[rev-vdW-DF2] low-cristobalite SiO₂(101) (single-silanol coverage: 4.9 nm⁻²), band of the Hf-O stretch of OH bonded to Hf (one mode per cell) at the reacting site after the step Hf-O-H* + AlMe3 → Hf-O-AlMe2* + CH4 (earlier: HfCl4 binds at O-H and loses Cl as HCl, then H2O replaces the grafted group's Cl with OH, releasing HCl (three times)), cell area 1.6 nm² (remark: such values missed their lab check in r2SCAN+rVV10; the product may have lower forms; less sure, as it couples to atoms that were held): ω_harm = 604 cm-1
[rev-vdW-DF2 on r2SCAN+rVV10 geometries] LaAlO₃ with an amorphous structure, reaction Al-O + H2O → Al-OH + H-O of one molecule with one Al-O bond, single representative site, bond length 1.75 Å, nearest neighbors 4 O for the attacked Al and 2 Al and 2 La for the leaving O, whose other bonds lie at 85°, 121° and 126° to the breaking bond (remark: the same calculation in r2SCAN+rVV10 missed its lab check on reaction energies; a learned potential made the glass; other bonds change too; the search is unsure in glasses with a metal): energy of reaction from the separated gas molecule and glass, negative when energetically favored = 0.21 eV
[HSE06] wurtzite AlN [P63mc], Ca on Al's site next to a vacancy of N, net spin 0 μB at charge +2 and 1 μB at charge +1 (remark: such values missed their lab check): Franck–Condon energy EFC in final charge state +2, from the ground-state geometry of initial charge state +1 = 1.10 eV, Huang-Rhys parameter for charge state +2, from the relaxed geometry of charge state +1 = 30, effective phonon energy ħΩ in charge state +2, along the +2/+1 configuration coordinate = 32 meV, Franck–Condon energy EFC in final charge state +1, from the ground-state geometry of initial charge state +2 = 1.22 eV, Huang-Rhys parameter for charge state +1, from the relaxed geometry of charge state +2 = 30, effective phonon energy ħΩ in charge state +1, along the +2/+1 configuration coordinate = 37 meV
[HSE06 on r2SCAN geometries] SiC [F4̄3m, cubic], lithium interstitial at the C-core 30-degree Shockley partial, Burgers vector 1/6⟨112⟩, line along ⟨110⟩, glide plane (111), core structure: glide set, with its core atoms paired along the line, one defect per 12.3 Å of line (remark: the same calculation in r2SCAN missed its lab check in Si): defect–dislocation binding energy for q = +1, positive for attraction = 0.46 eV
[CCSD(T)//ωB97X-D3(BJ)] the gas-phase ligand exchange MoO2F2 + SiH(CH3)3 → MoH(O)2F + SiF(CH3)3 (remark: not checked against measurements; its basis overbinds saddles with such heavy atoms, so the barrier is probably too low): enthalpic barrier at 298 K from infinitely separated reactants along the singlet reaction path = 36.9 kJ/mol
[HSE06] HfO₂ [Pca2₁, orthorhombic], Ta–Al defect pair (Ta(Hf)–Al(Hf)), ground-state configuration in each charge state (remark: the supercell may bias an open shell's anisotropy; not checked against measurements): lowest principal value of the elastic dipole tensor for q = -1, EF = E_VBM (positive = expansive) = -9.9 eV, elastic dipole P_mid (intermediate eigenvalue, positive for outward expansion of the crystal), charge -1, EF = VBM = -7.2 eV, most positive principal value of the elastic dipole tensor for charge state -1, Fermi level pinned at the VBM (positive for an expansive defect) = 2.5 eV
[B2GP-PLYP-D3(BJ)//ωB97X-D3(BJ)] gaseous Zr(SH), name: (sulfanyl)zirconium (remark: not checked against measurements; a ground state's spin is unsure; the neutral has a lower form; this method's vertical and adiabatic electronic energies are in an impossible order, so at least one is poor): electron affinity (adiabatic, anion rearranged) = 2.76 eV
[rev-vdW-DF2] clean wurtzite ZnO(101̄0) slab, ordered monolayer of the phosphonic acid C2H7O3P (R-PO(OH)2 → RPO3H* + H*, R = ethyl, H* on a surface anion), grafting density 2.39 molecules/nm², 2 per simulation cell (remark: protons moved, so the layer isn't quite the equation's product): mean number of adsorbate–substrate bonds = 2 per molecule, average O–Zn bond length (molecule–surface) = 1.94 angstrom
[HSE06] m-ZrO₂, substitutional B on the Zr site (remark: the host's gap may be too narrow; not checked against measurements): (3+/2+) charge transition level above the VBM = 0.38 eV, (3+/2+) charge transition level below the CBM = 4.91 eV
[r2SCAN molecular dynamics] reconstructed β-Si₃N₄(0001) surface, free of adsorbates, recoil ejection of Si from the surface, kick 50° from the outward normal at a random open azimuth to the Si atom, which has 3 Si-N bonds to the surface and lies 0.66 Å below the highest atom, 1.50 nm² cell at 0 K, one trajectory after a recoil of 22.33 eV, the departing fragment being the kicked atoms with any ligands that hung on them, less any that have broken away: spin moment integrated in the departing fragment's atomic spheres at 6.87 fs = 0.00 μ_B, spin moment integrated in the departing fragment's atomic spheres at 13.76 fs = 0.19 μ_B, spin moment integrated in the departing fragment's atomic spheres at 19.99 fs = 0.04 μ_B, spin moment integrated in the departing fragment's atomic spheres at 26.7 fs = 0.01 μ_B, spin moment integrated in the departing fragment's atomic spheres at 34.34 fs = 0.05 μ_B, spin moment integrated in the departing fragment's atomic spheres at 45.14 fs = 0.09 μ_B
[PBE0-D3(BJ)/SMD//B3LYP-D4] the aqueous reaction H3PO4 + AlCl2(PH2)(H2O) → P(O)(OH)2(OAlCl2(H2O)) + PH3, undissociated molecules at 1 mol/L in pure water, no explicit solvent (remark: checked against only a few measurements): Gibbs free energy of reaction at 25 °C = -109.6 kJ/mol
[ωB97X-D3(BJ)] RhH(PF₃)₃ + SiH₂Cl₂ → RhH₂(SiHCl₂)(PF₃)₃ (gas phase, oxidative addition): ΔS_rxn at 298 K and 1 bar = -191.5 J/(mol K), ΔZPE_rxn = 6.4 kJ/mol
[DD-PBE0 on r2SCAN geometries] an extra Cd atom in amorphous Si3N4, charge +2, Fermi level at mid-gap, mean over cells' lowest sites (remark: not checked against measurements; a learned potential made the glass; the guest binds to a flaw of the glass in some cells): solution energy relative to an isolated Cd atom = 0.86 eV
[transition-state theory on RPBE with r2SCAN+rVV10's prefactor] Cu adatom on Ag(110) (remark: the same calculation in r2SCAN+rVV10 missed its lab check on barriers; the prefactor is assumed, and may be tenfold off): exchange rate per path with a surface atom at 25 °C = 2.6e+08 s⁻¹, exchange rate per path with a surface atom at 100 °C = 1.6e+09 s⁻¹, exchange rate per path with a surface atom at 250 °C = 1.3e+10 s⁻¹, exchange rate per path with a surface atom at 400 °C = 4e+10 s⁻¹
[r2SCAN with half a core hole] a-InGaZnO₄ model prepared by cooling at 270 K/ps, O atom (neighbours Ga at 1.98 Å (which has 5 O), In at 2.07 Å (4 O), In at 2.08 Å (5 O); 3.18 Å from the defect) at an O vacancy (charge +2; the missing O was bonded to 2 In, 1 Ga and 1 Zn; nearest metals In at 2.3 Å, Zn at 2.5 Å, In at 3.0 Å, Ga at 3.3 Å and Ga at 3.4 Å) (remark: such values missed their lab check; a learned potential made the glass; includes a lasting rearrangement of the glass): O K-edge NEXAFS onset shift referenced to the same atom without the defect = -0.51 eV, defect-induced shift of the same atom's O K-edge absorption centroid = 0.02 eV
[HSE06] zinc blende BP [F4̄3m, cubic], substitutional Pd on the B site: d_min(Pd–P), q = +1 = 2.17 angstrom, Pd displacement from the ideal lattice site, charge state +1 = 0.31 angstrom, d_min(Pd–P), q = -1 = 2.17 angstrom, Pd displacement from the ideal lattice site, charge state -1 = 0.16 angstrom